formula, symmetry, case, theory, remark, result
amorphous InGaZnO₄ with an OH coverage of 6.9 nm⁻², -, "etch step HF(g) → F (on 1 In) + H (on 1 O) (HF splitting its H-F bond, starting over Zn and O), surface area of 1.16 nm² per cell", HSE06-D3(BJ)//r²SCAN+rVV10, "not checked against measurements; one patch of a glass that a learned potential made; the surface is metastable, as it has a lower form", intrinsic barrier from the adsorbed state 0.22 eV; energy of the transition state relative to the isolated reactants -0.57 eV; barrier height for the reverse reaction 0.18 eV
Ru(CH3C(CH2)CHC(CH2)CH2) adsorbed on Ru(10-15), -, -, rev-vdW-DF2, this method missed its lab check, "formation energy, ΔE_form, using solid Ru, CH₄ gas and H₂ gas as references 4.30 eV"
dissociation of adsorbed SiI₃N(C(CH₃)(NCH(CH₃)₂))(CH(CH₃)₂) into adsorbed iPr-amd and adsorbed SiI₃ on Ni/Si-terminated NiSi(111), -, "iPr-amd: N,N'-diisopropylacetamidinate", harmonic transition-state theory on r²SCAN+rVV10//rev-vdW-DF2, "the same calculation in rev-vdW-DF2 missed its lab check on barriers; a lower, chelated state may have been missed; only an estimate, as no saddle converged", log10 of the forward rate constant in s⁻¹ at 200 °C 12.3; log10 of the forward rate constant in s⁻¹ at 300 °C 12.4; log10 of the forward rate constant in s⁻¹ at 400 °C 12.5
substitutional Te on the S site in freestanding 1T-SnS₂ monolayer, -, -, HSE06, the defect holds the carrier little better than the perfect sheet does; one charge is never the lowest in HSE06 (negative U); such values missed their lab check, (1+/0) donor level above the valence band 0.28 eV; donor ionization energy (1+/0) 2.24 eV; (+1/0) transition level referenced to vacuum -7.16 eV
Sc4Ir7Si6, Im-3m, r2SCAN structure, r²SCAN + Boltzmann transport with a constant relaxation time, this method missed its lab check on Hall coefficients for a constant mean free path; the mean Hall coefficient's sign depends on the scattering that is assumed, ordinary Hall coefficient R0 in the weak-field limit at 295 K (negative for electron-like carriers) -1.82 ×10⁻¹⁰ m³/C
isolated Co atom on unsupported graphene with a divacancy whose rim has 4 C sites occupied by N, -, -, r²SCAN+rVV10, this method missed its lab check, "binding strength at the deepest site, measured from the isolated atom (positive if bound) 7.69 eV; energy at the most stable site relative to bulk Co -2.79 eV; lowest-energy-site energy with respect to an adatom on the pristine monolayer -6.86 eV"
the gas-phase reaction LaCp2H → LaCp2 + H, -, -, a collision-limit estimate on CCSD(T)//PBE0-D3(BJ), not checked against measurements; a large T1 diagnostic, log10 of the upper-bound first-order rate constant (s⁻¹) in the high-pressure limit at 200 °C -17.1; log10 of the upper-bound first-order rate constant (s⁻¹) in the high-pressure limit at 300 °C -11.4; log10 of the upper-bound first-order rate constant (s⁻¹) in the high-pressure limit at 400 °C -7.4
low-cristobalite SiO₂(101) carrying 4.9 single (non-geminal) silanols per nm², -, "reaction aniline → NHPh* + H* (by N-H scission, opening one of the surface's Si-O bonds), A = 1.63 nm² per cell", r²SCAN+rVV10, -, "r(H–O) for the bond formed, product structure 0.99 Å; r(N–Si) for the bond formed, product structure 1.73 Å"
reaction TiF₄* + SiH₃* → TiF₃* + SiH₃F* on the Si-terminated C54-TiSi₂(111) surface, -, -, harmonic transition-state theory on RPBE//rev-vdW-DF2, "only an estimate, as no saddle converged", "log₁₀(k1/s⁻¹), forward step, per site with θ = 1 for each adsorbed reactant, T = 200 °C 2.3; log₁₀(k1/s⁻¹), forward step, per site with θ = 1 for each adsorbed reactant, T = 300 °C 4.0; log₁₀(k1/s⁻¹), forward step, per site with θ = 1 for each adsorbed reactant, T = 400 °C 5.2; log10 of the backward rate constant in site⁻¹ s⁻¹ at 300 °C and unit coverages 5.7"
"*SiH₃Cl → *SiH₃ + *Cl on t-WSi₂(112) (tetragonal phase, Si-terminated)", -, -, harmonic transition-state theory on RPBE//rev-vdW-DF2, -, log10 of the backward rate constant in site⁻¹ s⁻¹ at 300 °C and unit coverages -3.7; log10 of the fraction of gas-phase collisions with the surface that lead to reaction at 300 °C -9.0
bare monoclinic HfO2(001), -, "ordered monolayer of the thiol C11H24S (R-SH → RS* + H*, R = undecyl, H* on a surface anion), 3.79 molecules per nm², 1 per cell", rev-vdW-DF2, this kind of calculation missed its lab check, "monolayer thickness (top atom of the uncoated surface to top atom of the molecules, excluding H) 10.2 Å"
zinc-blende AsGa, -, Mn at an interstitial site (Mnᵢ), r²SCAN with HSE06 band edges, "a lower state may be missing; unreliable, as a larger cell changes the relaxation energy greatly", "⟨ħω⟩ (h⁺ capture, initial q = +1) 22 meV"
MoO₂Br₂* → MoOBr₂* + O* on Mo(110) already carrying 10.7 × 10¹⁴ Si adatoms/cm², -, in-plane cell area 1.12 nm², rev-vdW-DF2, "this method missed its lab check on clean surfaces' barriers; an adsorbed state may be short-lived; the barrier may be far too high, as the path may not begin at the reactant's lowest pose; only an estimate, as no saddle converged", "ETS − EIS, with the adsorbed reactant as initial state 0.88 eV"
the reaction Si3H8* + I* → SiH3SiH2SiH2* + HI* on Si-terminated NbSi2(10-12), -, -, harmonic transition-state theory on optB88-vdW//rev-vdW-DF2, the same calculation in rev-vdW-DF2 missed its lab check on barriers; no saddle was found on the path, "log₁₀(k1/s⁻¹), forward step, per site with θ = 1 for each adsorbed reactant, T = 200 °C 1.4; log₁₀(k1/s⁻¹), forward step, per site with θ = 1 for each adsorbed reactant, T = 300 °C 3.8; log₁₀(k1/s⁻¹), forward step, per site with θ = 1 for each adsorbed reactant, T = 400 °C 5.6; log10 of the backward rate constant in site⁻¹ s⁻¹ at 300 °C and unit coverages 10.7"
non-crystalline In–Ga–Zn oxide with [In]:[Ga]:[Zn] = 2:1:1, -, metal atom (of those within 4 Å) whose 1s level changes most at interstitial H (charge +1), HSE06 ΔSCF on r²SCAN geometries, not checked against measurements; a learned potential made the glass, 1σ spread of the Ga 2p core-level binding-energy shift over 4 sites where that atom is Ga 0.22 eV
SiCl₂Br⁻ formation by electron attachment to gas-phase SiCl₂BrI with loss of a neutral iodine atom, -, -, CCSD(T)//ωB97X-D3(BJ), not checked against measurements, thermodynamic threshold (T = 0 K) 0.02 eV